Computed values

r²SCAN+rVV10 predicts that hexagonal Eu₄OCl₆ (P6₃mc) has a C11 of 71.4 GPa, a C12 of 36.7 GPa, a C13 of 29.7 GPa, a C33 of 60.5 GPa and a C44 of 14.9 GPa.

r²SCAN predicts that orthorhombic Ru₅PtAl₆ (Immm) has a Ru-4d N(EF) per eV per Ru atom of 1.24, a Pt-5d N(EF) per eV per Pt atom of 0.26 and an Al-3p N(EF) per eV per Al atom of 0.14.

r²SCAN+rVV10 predicts that trigonal WMo₃Te₂Se₂S₄ (P3m1) has a W-5d N(EF) per eV per W atom of 0.031, a Mo-4d N(EF) per eV per Mo atom of 0.089, a Te-5s N(EF) per eV per Te atom of 0.00, a Te-5p N(EF) per eV per Te atom of 0.19, a Se-4p N(EF) per eV per Se atom of 0.00 and a S-3p N(EF) per eV per S atom of 0.007.

r²SCAN predicts that V2WGe6 (C222) has an average Bader volume of V of 10.6 Å³, an average Bader volume of W of 16.2 Å³ and an average Bader volume of Ge of 15.9 Å³.

r²SCAN gives orthorhombic Sr₂ReO₃N (Cmcm) a strontium electric field gradient (Vzz) of -4.01 ×10²¹ V/m², an EFG asymmetry parameter η at the Sr site of 0.03, a magnitude of e²qQ/h at the Sr site of 29.6 MHz, a highest-frequency Sr NQR line of 4.93 MHz, a rhenium electric field gradient (Vzz) of 19.2 ×10²¹ V/m² and an EFG asymmetry parameter η at the Re site of 0.40.

r²SCAN+U gives monoclinic MnNbVO₆ (Cm) a heat of formation of -2.56 eV per atom.

r²SCAN shifted to the HSE06 gap predicts that MgAl2S4 (Pnma) has an E_onset (direct absorption, α = 1/μm) of 4.60 eV, a calculated energy difference ΔE (absorption onset minus band gap) of 0.54 eV, an E_onset (direct absorption, α = 10/μm) of 5.17 eV, a coefficient of direct absorption for 589 nm light of 0.00 per μm and a limiting efficiency of a 0.5-micrometre-thick solar cell based on the direct absorption spectrum of 0.0 %.

r²SCAN + spin-orbit coupling predicts that orthorhombic LiLaPaN₃ (Cmcm) has a VB spin splitting of 0.00 meV, a VB spin-splitting coefficient α of 0.00 eV Å, a magnitude of the conduction-band spin splitting of 0.00 meV and a CB spin-splitting coefficient α of 0.00 eV Å.